DFT results

| Compound | Space group | System | Method | Remark | Isotropic ¹⁴N hyperfine coupling a [MHz] | Axial ¹⁴N hyperfine coupling b (A∥ = a + 2b) [MHz] | Quadrupole coupling eQVzz/h of ¹⁴N [MHz] | Field-gradient asymmetry η | Net spin on the atom (in its Voronoi cell) [electrons] | Net s spin on the atom (in its PAW sphere) [electrons] |
|---|---|---|---|---|---|---|---|---|---|---|
| β-Si3N4 | P63/m | As_Si, charge -2, spin 1/2, about C1 symmetry, nucleus: N with 3 Si at 1.72 to 1.75 Å, 3.06 Å from the atom with the most spin | DFT-HSE06 | this charge is never the stable one | 5.79 | 1.86 | -2.42 | 0.17 | 0.048 | 0.002 |